Simulation summary

Crystal, Symmetry, System, Method, Remark, "Q_int (equilibrium, Ti-rich, from the most stable site) [eV]", "Q_int (equilibrium, N-rich, from the most stable site) [eV]"
dititanium nitride (Ti2N), "P42/mnm, no. 136", "dissolved Sn, chemical potentials bounded by the elemental phases or spontaneous vacancy formation, competing compounds not considered", r²SCAN, not checked against measurements, 2.99, 5.20